Crystal & System & Method & Hirshfeld charge of the Pb atom (in the top atomic layer) [e] & Hirshfeld charge of the Pb atom (in the second atomic layer) [e] & Hirshfeld charge of the Pb atom (in the third atomic layer (between the dimer rows)) [e] & Hirshfeld charge of the Pb atom (in the third atomic layer (under a dimer row)) [e] & Hirshfeld charge of the Pb atom (in the fourth atomic layer (between the dimer rows)) [e] & Hirshfeld charge of the Pb atom (in the fourth atomic layer (under a dimer row)) [e] \\
\hline
2×1-reconstructed, hydrogen-passivated silicon (001) surface under −3.0% epitaxial strain & neutral Pb atom on Si's site, periodic cell with a 2.22 nm² cross section & r2SCAN+rVV10 & 0.16 & 0.08 & 0.09 & 0.09 & 0.09 & 0.07 \\